Simulation summary

| formula | space group | functional | remark | Cs3AuI2–Cs3AuBr2 mixing energy (Immm endmembers as reference) [meV atom⁻¹] |
|---|---|---|---|---|
| Au2Cs6I3Br | #5 | WC | doubtful: it includes the strain energy of another functional's geometry | 2.082 |